Computed values

We ran RPBE//rev-vdW-DF2 on the reaction SiCl2OCH(CH2N(CH3)2)(CH3)* → SiClOCH(CH2N(CH3)2)(CH3)* + Cl* on Si-terminated NiSi2(111) (remark: not checked against measurements) and found that its ΔE_rxn (species adsorbed separately) is 0.26 eV.
We ran optB88-vdW//rev-vdW-DF2 on the reaction CH2C(O)CHC(C)O* → CHC(O)CHC(C)O* + H* on Mo(111) (remark: not checked against measurements) and found that its ΔE_rxn (species adsorbed separately) is 0.12 eV.